At the PBEsol level, ordered HgS₀.₇₅Se₀.₂₅ (I4/mmm, tetragonal) (on the lattice of Cd4S3Se) (remark: without LO-TO splitting) shows a highest zone-center phonon frequency of 253 cm⁻¹.
At the PBEsol level, Ru₅NiAl₆ (P4/mmm, tetragonal) (remark: without LO-TO splitting) shows a highest zone-center phonon frequency of 372 cm⁻¹.
According to r2SCAN, Ca₂ZnNi₂ (Immm, orthorhombic) (remark: without LO-TO splitting) has a highest zone-center phonon frequency of 216 cm⁻¹.
According to r2SCAN, InGa₂AlSb₂As₂ (Cm, monoclinic) (remark: without LO-TO splitting) has a highest zone-center phonon frequency of 336 cm⁻¹.
At the EAM (force field) level, MoNi (Pmma, orthorhombic) (on the lattice of MoPt) (remark: without LO-TO splitting) shows a highest zone-center phonon frequency of 159 cm⁻¹.
At the r2SCAN level, InGa₄Al₂P₇ (R3m, rhombohedral) (remark: without LO-TO splitting) shows a highest zone-center phonon frequency of 473 cm⁻¹.
At the HSE06 level, Nb₄VCN₄ (P6̄m2, hexagonal) (remark: without LO-TO splitting) shows a highest zone-center phonon frequency of 701 cm⁻¹.
At the PBEsol level, LiTlC (F-43m) (remark: without LO-TO splitting) shows a highest zone-center phonon frequency of 328 cm⁻¹.
At the PBEsol level, Fe2CuAl3 (P4/mmm) (-0.75% uniaxial strain along [110]) (remark: without LO-TO splitting) shows a highest zone-center phonon frequency of 376 cm⁻¹.
At the r2SCAN level, ordered GaP₀.₈Sb₀.₂ (R3m, rhombohedral) (at 1.5 GPa) (remark: without LO-TO splitting) shows a highest zone-center phonon frequency of 389 cm⁻¹.
According to PBEsol, Hg₂Cd₂S₃Se (P3m1, trigonal) (remark: without LO-TO splitting) has a highest zone-center phonon frequency of 284 cm⁻¹.
According to LDA, CrB-type YSi (remark: without LO-TO splitting) has a highest zone-center phonon frequency of 357 cm⁻¹.
At the r2SCAN level, In₃Al₂P₂Sb₃ (R3m, rhombohedral) (+1.5% biaxial strain in the (0001) plane) (remark: without LO-TO splitting) shows a highest zone-center phonon frequency of 417 cm⁻¹.
According to MACE-MPA-0 (machine-learned potential), Rb3AlGa2O6 (C2/m) (remark: without LO-TO splitting) has a highest zone-center phonon frequency of 504 cm⁻¹.
At the rVV10 level, TaWS₂Se₂ (P3m1, trigonal) (+3% biaxial strain in the (0001) plane, other dimensions held) (remark: without LO-TO splitting) shows a highest zone-center phonon frequency of 367 cm⁻¹.
According to LDA, ordered PbSe₀.₆Te₀.₄ (Immm, orthorhombic) (at 4 GPa) (remark: without LO-TO splitting) has a highest zone-center phonon frequency of 153 cm⁻¹.